Computed values

According to DFT-r2SCAN, monoclinic TaV₅C₄ (tantalum vanadium carbide) (C2/m) has an average Ta Bader charge of 1.96 e, an average V Bader charge of 1.11 e and an average C Bader charge of -1.87 e.
According to DFT-r2SCAN, hexagonal Laves phase Os₂Ho has an average Ho Bader charge of 1.58 e and an average Os Bader charge of -0.79 e.
At the DFT-r2SCAN level, tetragonal Rh₄La₂GeSb₃ (P-4m2) shows an average La Bader charge of 1.59 e, an average Rh Bader charge of -0.81 e, an average Ge Bader charge of -0.02 e and an average Sb Bader charge of 0.02 e.
At the DFT-r2SCAN level, monoclinic Yb-Pd-Ga compound Yb₂Pd₃Ga₉ (C2/c) shows an average Yb Bader charge of 1.34 e, an average Pd Bader charge of -0.94 e and an average Ga Bader charge of 0.02 e.
At the DFT-r2SCAN level, cubic Ba-Ru-Ga compound BaRuGa₃ (Pm-3m) shows an average Ba Bader charge of 1.10 e, an average Ru Bader charge of -1.04 e and an average Ga Bader charge of -0.02 e.
At the r2SCAN+rVV10 level, monoclinic KAgBr₄ (potassium silver bromide) (C2/c) shows an average K Bader charge of 0.87 e, an average Ag Bader charge of 0.68 e and an average Br Bader charge of -0.39 e.
At the DFT-r2SCAN level, monoclinic CsCO₂F (P2₁/m) shows an average Cs Bader charge of 0.93 e, an average C Bader charge of 2.35 e, an average O Bader charge of -1.30 e and an average F Bader charge of -0.67 e.
According to r2SCAN+rVV10, Cs3KCu2P2 (Pm) has an average Cs Bader charge of 0.67 e, an average K Bader charge of 0.76 e, an average Cu Bader charge of -0.08 e and an average P Bader charge of -1.31 e.
At the DFT-r2SCAN level, Ca6PN2Br3 (C2/m) shows an average Ca Bader charge of 1.45 e, an average P Bader charge of -2.01 e, an average N Bader charge of -2.05 e and an average Br Bader charge of -0.86 e.
According to DFT-r2SCAN, monoclinic Ag-Au-Bi compound Ag₂Au₂Bi (C2/m) has an average Ag Bader charge of 0.13 e, an average Au Bader charge of -0.38 e and an average Bi Bader charge of 0.49 e.
According to r2SCAN+rVV10, monoclinic PbIn₂ThTe₄ (lead indium thorium telluride) (P2/m) has an average Pb Bader charge of 0.74 e, an average In Bader charge of 0.54 e, an average Th Bader charge of 1.98 e and an average Te Bader charge of -0.95 e.
According to DFT-r2SCAN, Rh3S8 (P21/c) has an average Rh Bader charge of 0.54 e and an average S Bader charge of -0.20 e.
At the r2SCAN+U+rVV10 level, CuMn2O6 (P-31m) shows an average Cu Bader charge of 1.40 e, an average Mn Bader charge of 2.00 e and an average O Bader charge of -0.90 e.
At the DFT-r2SCAN level, tetragonal NiSrGeN (P4/nmm) shows an average Sr Bader charge of 1.48 e, an average Ni Bader charge of -0.18 e, an average Ge Bader charge of 0.41 e and an average N Bader charge of -1.70 e.
At the r2SCAN+rVV10 level, monoclinic BiAuS₂ (bismuth gold sulfide) (P2/c) shows an average Bi Bader charge of 1.36 e, an average Au Bader charge of 0.15 e and an average S Bader charge of -0.75 e.
At the DFT-r2SCAN level, hexagonal Ti₆MnAs₂ (titanium manganese arsenide) (P-62m) shows an average Ti Bader charge of 1.01 e, an average Mn Bader charge of -2.24 e and an average As Bader charge of -1.92 e.
According to r2SCAN+U, tetragonal FeZnGeO₄ (P4₁22) has an average Zn Bader charge of 1.36 e, an average Fe Bader charge of 1.44 e, an average Ge Bader charge of 2.51 e and an average O Bader charge of -1.33 e.
According to DFT-r2SCAN, monoclinic TlBa₂RuO₆ (thallium barium ruthenium oxide) (C2/m) has an average Tl Bader charge of 1.66 e, an average Ba Bader charge of 1.60 e, an average Ru Bader charge of 2.11 e and an average O Bader charge of -1.16 e.
According to r2SCAN+U, monoclinic Li₂BaNpF₈ (lithium barium neptunium fluoride) (C2) has an average Li Bader charge of 0.92 e, an average Ba Bader charge of 1.73 e, an average Np Bader charge of 2.87 e and an average F Bader charge of -0.80 e.
At the DFT-r2SCAN level, tetragonal Ti-Mo-Ni compound Ti₂MoNi₉ (P4/mmm) shows an average Ti Bader charge of 1.46 e, an average Mo Bader charge of 0.69 e and an average Ni Bader charge of -0.40 e.
According to r2SCAN+U, rhombohedral K₂NaPu₃O₁₂ (potassium sodium plutonium oxide) (R-3m) has an average K Bader charge of 0.91 e, an average Na Bader charge of 0.92 e, an average Pu Bader charge of 2.80 e and an average O Bader charge of -0.93 e.
At the r2SCAN+rVV10 level, K2PbHgI6 (P1) shows an average K Bader charge of 0.85 e, an average Pb Bader charge of 0.98 e, an average Hg Bader charge of 0.50 e and an average I Bader charge of -0.53 e.
According to r2SCAN+rVV10, (O2)BiF6 (P-1) has an average Bi Bader charge of 3.01 e, an average O Bader charge of 0.31 e and an average F Bader charge of -0.61 e.
According to DFT-r2SCAN, rhombohedral V-Mn-Ga compound V₃Mn₂Ga₂ (R-3m) has an average V Bader charge of 0.50 e, an average Mn Bader charge of -0.17 e and an average Ga Bader charge of -0.58 e.
At the r2SCAN+rVV10 level, monoclinic C₇H₈O₃ (P2₁/c) shows an average C Bader charge of 0.34 e, an average H Bader charge of 0.15 e and an average O Bader charge of -1.18 e.
At the DFT-r2SCAN level, tetragonal CaCoAgP (calcium cobalt silver phosphide) (P4/nmm) shows an average Ca Bader charge of 1.40 e, an average Co Bader charge of 0.06 e, an average Ag Bader charge of -0.45 e and an average P Bader charge of -1.01 e.
According to DFT-r2SCAN, tetragonal Mg-In-Sn compound Mg₃InSn₄ (P4/mmm) has an average Mg Bader charge of 1.47 e, an average In Bader charge of -0.14 e and an average Sn Bader charge of -1.07 e.
At the DFT-r2SCAN level, tetragonal W-Pt-Zn compound WPt₂Zn (P4/mmm) shows an average W Bader charge of 0.97 e, an average Pt Bader charge of -0.76 e and an average Zn Bader charge of 0.55 e.
According to DFT-r2SCAN, TiMnAu4 (P4/mmm) has an average Ti Bader charge of 1.56 e, an average Mn Bader charge of 1.06 e and an average Au Bader charge of -0.65 e.
According to r2SCAN+rVV10, trigonal BaLaRh₂Sb₂ (barium lanthanum rhodium antimonide) (P-3m1) has an average Ba Bader charge of 1.27 e, an average La Bader charge of 1.60 e, an average Rh Bader charge of -0.93 e and an average Sb Bader charge of -0.51 e.
According to DFT-r2SCAN, monoclinic La₂B₂C₃ (C2/m) has an average La Bader charge of 1.84 e, an average B Bader charge of 1.74 e and an average C Bader charge of -2.39 e.
At the DFT-r2SCAN level, tetragonal Cu-Au-In compound Cu₄Au₅In (P4/mmm) shows an average Cu Bader charge of 0.37 e, an average Au Bader charge of -0.44 e and an average In Bader charge of 0.72 e.